Simulation summary

- Cs2KAl3Bi3H3 (R3, #146): DFT (r2SCAN) average electron effective mass 0.08 m_0
- ordered In0.5Ga0.5S0.25Te0.75 (Pm, #6): r2SCAN+D3(BJ) (remark: doubtful) average electron effective mass 0.22 m_0